DFT results

Crystal & Case & Functional & Remark & Vacuum level with the adsorbate relative to that of the adsorbate-free surface [eV] \\
\hline
dried amorphous SiO$_2$ surface with strained, exposed Si and a free OH density of 1.4 nm⁻² & intact adsorbed SiMe2(NMe2)2, surface coverage 0.69 nm⁻² & r²SCAN on r²SCAN+rVV10 geometries & one small patch, and a learned potential made the glass; the surface is metastable, as it has a lower form & -1.34 \\
amorphous Al$_2$O$_3$ surface at a coverage of 7.2 OH per nm² & reacted Ta(NMe2)5 (turned into C10H31N5Ta (with H from the slab, on O)), surface coverage 0.45 nm⁻² & r²SCAN on r²SCAN+rVV10 geometries & one small patch, and a learned potential made the glass; the surface is metastable, as it has a lower form; other products may be lower & -0.48 \\